DFT results

Compound  Symmetry  Functional  Remark  Energy of mixing from V4AuAlB2 and V4AuSiB2 in the P-6m2 structure [meV/atom]
AlAu2B4SiV8  Imm2, no. 44  vdW-DF3-opt1  doubtful: it includes the strain energy of another functional's geometry  -3.523